Calculated properties

crystal  symmetry  method  magnetic moment [μB per atom]
Rb2Au  Fm-3m  DFT-r2SCAN  0.26
Ba3CaF8  Pm-3m  DFT-r2SCAN  0.00
ThCl2  P-3m1  r2SCAN+rVV10  0.00
GaNaO4Zn2  I-42m  DFT-r2SCAN  0.00
PPt3Sr  I4mm  DFT-PBEsol  0.00
gallium germanium telluride  P-3m1  r2SCAN+rVV10  0.00
GePTh2  R-3m  DFT-PBEsol  0.00
AsPbTe  P-3m1  vdW-DF3-opt2  0.00
Al4Au4Na  I422  DFT-PBEsol  0.00
ClIrTe  P42/mmc  r2SCAN+rVV10  0.00
Nowotny–Juza lithium zinc nitride  -  DFT-r2SCAN  0.00
C2LiN4Sc  P2/m  r2SCAN+rVV10  0.00
GaNaRb2Sb2  Ibam  r2SCAN+rVV10  0.00
F12Mg4Na3Rb  R32  DFT-r2SCAN  0.00
B2HfK2O6  P-3m1  DFT-r2SCAN  0.00
tin hexaselenohypodiphosphate  Pc  r2SCAN+rVV10  0.00
CuIrTh  P-6m2  r2SCAN+rVV10  0.00
scheelite-type silver(I) perrhenate  -  DFT-r2SCAN  0.00
K2MgS4Ti  P2  DFT-r2SCAN  0.00
thallium(I) metavanadate  Pbcm  r2SCAN+rVV10  0.00
Li2CdSe2  P3m1  r2SCAN+rVV10  0.00
strontium dihydroxide  Pnma  optB86b-vdW  0.00
La2PbTh  P4/mmm  DFT-PBEsol  0.00
BeGa2SiSr2  P-6m2  DFT-r2SCAN  0.00